First-principles data

zinc-blende AlAs (space group F-43m), Ge on As's site, charge +1, 2 unpaired electrons
functional: GGA-PBEsol
remark: rough, as its electronic state depends on the k-points; sensitive to a small gap between the defect's levels
Ge–Al stretching force constant for the 3 nearest Al neighbors: 4.8 eV/Å²
Ge–Al stretching force constant for the 4th nearest Al atom: 5.6 eV/Å²